With r²SCAN+rVV10, we obtain for rhombohedral K4Pu3HfS8 (R-3m) a K 3p electron count per atom (filled states) of 6.0, a centroid of the occupied K 3p PDOS (EF = 0) of -15.20 eV, a Pu 6d electron count per atom (filled states) of 1.9, a Pu 5f electron count per atom (filled states) of 5.4, a centroid of the occupied Pu 5f PDOS (EF = 0) of -0.99 eV and a Hf 5d electron count per atom (filled states) of 2.5.
With r²SCAN, we obtain for triclinic Zr2ON2 (P1) a Zr 4d electron count per atom (filled states) of 1.9, a VBM-referenced center of mass of the occupied Zr 4d partial DOS of -3.12 eV, an O 2p electron count per atom (filled states) of 4.9, a VBM-referenced center of mass of the occupied O 2p partial DOS of -3.88 eV, a N 2p electron count per atom (filled states) of 4.2 and a VBM-referenced center of mass of the occupied N 2p partial DOS of -2.02 eV.
With r²SCAN, we obtain for cubic Ba2InOsO6 (Fm-3m) an Os 5d electron count per atom (filled states) of 5.2, a VBM-referenced center of mass of the occupied Os 5d partial DOS of -4.46 eV, an O 2p electron count per atom (filled states) of 5.1 and a VBM-referenced center of mass of the occupied O 2p partial DOS of -3.47 eV.
With r²SCAN+rVV10, we obtain for tetragonal NaBiGeCl6 (P42nm) a Bi 6s electron count per atom (filled states) of 2.0, a VBM-referenced center of mass of the occupied Bi 6s partial DOS of -9.66 eV, a Bi 6p electron count per atom (filled states) of 1.8, a Ge 4s electron count per atom (filled states) of 2.0, a VBM-referenced center of mass of the occupied Ge 4s partial DOS of -5.74 eV and a Ge 4p electron count per atom (filled states) of 1.5.